[r2SCAN meta-GGA] Sc on the Al site at the Σ5 (310)[001] symmetric tilt grain boundary of L1_2 Al3Sc, solute coverage of 0.95 nm⁻²: closest Sc-Al approach = 2.72 Å, d_min(Sc-Sc) = 3.14 Å, expansion normal to the boundary relative to the clean boundary = 0.05 Å